Computed values

Crystal	Symmetry	Functional	Result
Ac2C2I	C2/c	r²SCAN+rVV10	interband contribution to ε2 at 0.5 eV 5.0; interband contribution to ε2 at 0.75 eV 3.1; interband contribution to ε2 at 1 eV 4.8; interband contribution to ε2 at 1.25 eV 12; interband contribution to ε2 at 1.5 eV 11; interband contribution to ε2 at 2 eV 8.9
orthorhombic Ba3Bi4	Fdd2, orthorhombic	r²SCAN shifted to the HSE06 gap + SOC	refractive index na at 589 nm 2.82; index of refraction along b at a wavelength of 589 nm 3.02; refractive index n in the crystallographic c direction at λ = 589 nm 2.90
trigonal BiInWO6	P-31c, trigonal	DFT-r2SCAN	principal EFG component Vzz at the Bi site -2.51 ×10²¹ V/m²; asymmetry parameter η of the Bi EFG tensor 0.00; Bi quadrupolar coupling constant CQ (absolute value) 25.6 MHz; highest Bi NQR frequency 4.27 MHz; principal EFG component Vzz at the In site 5.10 ×10²¹ V/m²; asymmetry parameter η of the In EFG tensor 0.00
tetragonal CsAuS2	P4/mbm, tetragonal	r²SCAN+rVV10	5p orbital population per Cs atom (occupied states) 6.0; cesium 5p band centre (filled states only, valence band top at zero) -7.86 eV; 5d orbital population per Au atom (occupied states) 9.1; gold 5d band centre (filled states only, valence band top at zero) -4.35 eV; 3p orbital population per S atom (occupied states) 4.8; sulfur 3p band centre (filled states only, valence band top at zero) -2.20 eV
monoclinic TaMoO5	C2/c, monoclinic	r²SCAN+U	modulus of rigidity (G) 92.1 GPa; Young modulus 240 GPa; Poisson's ratio σ 0.31; density 6.98 g cm⁻³; bulk modulus 197 GPa; A^U 3.7
monoclinic RbKTl2I4	P2/m, monoclinic	r²SCAN + SOC	hole-band spin splitting 0.00 meV; valence-band linear Rashba/Dresselhaus spin-splitting coefficient 0.00 eV Å; conduction-band spin splitting Δc 0.00 meV; coefficient α of the linear-in-k spin splitting in the conduction band 0.00 eV Å
monoclinic Ca2CoVO6	P2_1/m, monoclinic	r²SCAN+U	spacing between the uppermost valence band and the next one of like spin 0.00 eV
orthorhombic YCuMgSe3	Cmcm, orthorhombic	DFT-r2SCAN	formation energy from the elements -1.34 eV per atom
trigonal CsNaAl2I8	P-3, trigonal	r²SCAN+rVV10	5p orbital population per Cs atom (occupied states) 6.0; cesium 5p band centre (filled states only, valence band top at zero) -7.22 eV; 3p orbital population per Al atom (occupied states) 1.7; 5p orbital population per I atom (occupied states) 5.4; iodine 5p band centre (filled states only, valence band top at zero) -1.18 eV
orthorhombic MgMn2B6	Immm, orthorhombic	DFT-r2SCAN	principal EFG component Vzz at the Mg site 0.66 ×10²¹ V/m²; asymmetry parameter η of the Mg EFG tensor 0.38; Mg quadrupolar coupling constant CQ (absolute value) 3.19 MHz; highest Mg NQR frequency 0.932 MHz; principal EFG component Vzz at the Mn site 2.30 ×10²¹ V/m²; asymmetry parameter η of the Mn EFG tensor 0.59
cubic MgZn3Se4	P-43m, cubic	DFT-r2SCAN	mean Mg Bader volume 6.7 Å3; mean Zn Bader volume 14.8 Å3; mean Se Bader volume 34.4 Å3
Hf4ZrMnSb2	I4/mcm	DFT-r2SCAN	principal EFG component Vzz at the Sb site 14.6 ×10²¹ V/m²; asymmetry parameter η of the Sb EFG tensor 0.95; Sb quadrupolar coupling constant CQ (absolute value) 191 MHz; highest Sb NQR frequency 51.0 MHz